First-principles data

Task: estimate the r²SCAN result for Sc2PtSn (space group P4/mmm).
Answer: mean net atomic charge of Sc from Bader analysis 1.54 e, mean net atomic charge of Pt from Bader analysis -1.88 e and mean net atomic charge of Sn from Bader analysis -1.19 e

Task: estimate the r²SCAN result for Mn3Ni (space group P63/mmc).
Answer: mean net atomic charge of Mn from Bader analysis 0.26 e and mean net atomic charge of Ni from Bader analysis -0.79 e

Q: What does r²SCAN give for La2YSn (space group P4/mmm)?
A: The mean net atomic charge of La from Bader analysis is 0.50 e, the mean net atomic charge of Y from Bader analysis is 0.99 e and the mean net atomic charge of Sn from Bader analysis is -2.00 e.

Q: What does r²SCAN give for MgNb2O6 (space group C2/m)?
A: The mean net atomic charge of Mg from Bader analysis is 1.79 e, the mean net atomic charge of Nb from Bader analysis is 2.82 e and the mean net atomic charge of O from Bader analysis is -1.24 e.

Q: What does r²SCAN give for PuCuIn5 (space group P4/mmm)?
A: The mean net atomic charge of Pu from Bader analysis is 1.04 e, the mean net atomic charge of Cu from Bader analysis is -0.39 e and the mean net atomic charge of In from Bader analysis is -0.13 e.

Task: estimate the r²SCAN result for Mg2MoPt9 (space group P4/mmm).
Answer: mean net atomic charge of Mg from Bader analysis 1.66 e, mean net atomic charge of Mo from Bader analysis 1.30 e and mean net atomic charge of Pt from Bader analysis -0.51 e

Task: estimate the r²SCAN result for CoRh3Pt12 (space group P4/mmm).
Answer: mean net atomic charge of Co from Bader analysis 0.78 e, mean net atomic charge of Rh from Bader analysis 0.28 e and mean net atomic charge of Pt from Bader analysis -0.13 e

Q: What does r²SCAN+rVV10 give for TaF5 (space group Cc)?
A: The mean net atomic charge of Ta from Bader analysis is 3.26 e and the mean net atomic charge of F from Bader analysis is -0.65 e.